Task: estimate the r2SCAN result for KTlBa2Br6 (#146).
Answer: formation energy per atom -2.2 eV per atom

Task: estimate the PBEsol+DMFT result for CoAuSn4 (P4/mmm).
Answer: largest lasting magnetic moment of any d shell in the paramagnetic regime 0.152 μ_B, largest equal-time local magnetic moment of any d shell 1.363 μ_B and m*/m_band 1.197

Q: What does MACE-MPA-0 (machine-learned potential) give for LaFeIrSi2 (#119)?
A: The formation energy per atom is -0.8 eV per atom.

Task: estimate the r2SCAN result for ZrPtGe (#216) (at 6 GPa).
Answer: computed E_g^dir 2.200 eV